First-principles data

According to optB88-vdW//rev-vdW-DF2, H loss from SiH$_2$N(C(CH$_3$)(NCH$_3$))(CH$_3$)* to give SiHN(C(CH$_3$)(NCH$_3$))(CH$_3$)* + H* on the Ru(0001) facet (remark: the same calculation in rev-vdW-DF2 missed its lab check) has an activation energy from the adsorbed reactant of 0.04 eV.
According to optB88-vdW//rev-vdW-DF2, the reaction CHCHO* → HCO* + CH* on Mo(111) (remark: the same calculation in rev-vdW-DF2 missed its lab check) has an activation energy from the adsorbed reactant of 0.85 eV.